{"compound": "F in place of one Pd atom in the top plane of the Pd(111) surface", "system": "F relaxes off the site", "method": "BEEF-vdW on rescaled rev-vdW-DF2 geometries", "remark": "the same calculation in rev-vdW-DF2 missed its lab check on pure metals", "formation energy of substitutional F on the Pd site relative to HF(g) − 1/2 H₂(g) and Pd(s) [eV]": 1.05, "energy change on moving the impurity to this site from an equivalent site 4.5 Å below the surface [eV]": -1.45}